compound  symmetry  case  theory  remark  result
niobium trialuminide  I4/mmm, No. 139  Mo diffusing by the vacancy mechanism, begun from Mo on an Al site and an Al vacancy, lowest pair configuration with Mo relocated to an Nb site  optB86b-vdW on r²SCAN geometries  not checked against measurements; an upper bound; activation energies built on it missed their lab check  E$_{m}$ in the (001) plane 1.55 eV; upper-bound activation energy for migration in three dimensions 1.85 eV; energy of the highest solute–vacancy exchange transition state above the lowest-energy solute–vacancy pair 1.31 eV
B1 magnesia  -  Pt replacing Mg, charge -1, spin 1/2, about D4h symmetry, nucleus: Pt with 6 O at 2.24 to 2.45 Å, part of the defect and with the most spin  PBEsol on HSE06 geometries  transition-metal guests' couplings missed their lab check; the orbital term is left out, and may be large  axial hyperfine parameter b for platinum-195 (defined by A∥ = a + 2b) -295 MHz
iridium  Fm-3m, No. 225  F occupying an off-center position inside the Ir vacancy, supercell with 108 lattice sites  r2SCAN meta-GGA  not checked against measurements  formation energy difference E$_{f}$(F_i) − E$_{f}$(this site), with any replaced atom at its bulk chemical potential 2.32 eV
Ni  Fm-3m  in tension along [100], other stresses relaxed  DFT (PBEsol)  -  elastic strain energy per atom under a tensile strain of 1% 0.6 meV per atom; elastic strain energy per atom under a tensile strain of 2.5% 3.9 meV per atom; elastic strain energy per atom under a tensile strain of 5% 15.9 meV per atom; elastic strain energy per atom under a tensile strain of 7.5% 35.4 meV per atom; elastic strain energy per atom under a tensile strain of 10% 61.9 meV per atom; elastic strain energy per atom under a tensile strain of 12.5% 94.9 meV per atom